Formula	Space group	Case	experiment	Functional	Result
MgHg<sub>4</sub>Te<sub>5</sub> (magnesium mercury telluride)	I-4m2, #119	applied [110]–[001] shear of +0.75%	-	GGA-PBEsol	strain energy per atom 0.110 meV per atom; shear component of the stress tensor 0.139 GPa
CuZnO2	P3m1	-	-	SevenNet-0 (machine-learned potential)	polycrystalline shear modulus in the Voigt-Reuss-Hill approximation 24.56 GPa; Young's modulus (Voigt–Reuss–Hill average) 69.16 GPa; C<sub>11</sub> 167.3 GPa; C<sub>12</sub> 121.0 GPa; C<sub>13</sub> 97.26 GPa; C<sub>33</sub> 167.4 GPa
2H-copper gallium oxide	-	-1.5% biaxial strain parallel to (0001)	-	PET-OMAD-S (machine-learned potential)	strain energy per atom 4.434 meV per atom; average of the two in-plane principal stresses (tension taken as positive) -4.487 GPa
AgCu<sub>3</sub>O<sub>2</sub> (silver copper oxide)	Cmce, #64	ε_[100] = +2%, uniaxial	-	PBEsol0	computed energy gap 2.60 eV
WMoO<sub>4</sub> (tungsten molybdenum oxide)	P-6m2, #187	-	-	r²SCAN+rVV10	E<sub>form</sub> -2.09 eV per atom
B4 magnesium oxide	-	-	MgO (rock-salt, Fm-3m): band gap 7.8 eV (approximate)	GW (G0W0@PBE)	computed energy gap 5.53 eV
Sn<sub>5</sub>Si<sub>7</sub> (tin silicide)	Cm, #8	-1% biaxial strain parallel to (001)	-	r2SCAN meta-GGA	V/N 25.4 Å3/atom
TiNbCN	P4/mmm, #123	-	-	rev-vdW-DF2	bulk elastic modulus 298 GPa
marcasite FeTe2	Pnnm	-	density 8.094 g/cm³ (frohbergite, X-ray), a = 5.26 Å (ε, oP6, on the paper's own axes)	r2SCAN meta-GGA	volumetric mass density 8.127 g/cc; ⟨d<sub>NN</sub>⟩ 2.554 Å; unit cell dimension a 5.245 Å; b-axis lattice constant 6.246 Å; unit-cell parameter c 3.880 Å; average distance from the Te site to its 4 nearest neighbors 2.649 Å
A15 Ta<sub>3</sub>Si	-	ε_[110] = -1.5%, uniaxial	unstrained Ta3Si (A15, Pm-3n): band gap 0 eV (a metal, no gap)	GGA-PBE	computed energy gap 0.00 eV
Ag<sub>3</sub>CuBr<sub>4</sub> (silver copper bromide)	R-3m, #166	-	-	DFT-LDA	E<sub>form</sub> -0.45 eV per atom
Cd3Zn3SSe5	P3m1	-	-	Stillinger-Weber (force field)	V/N 24.7 Å3/atom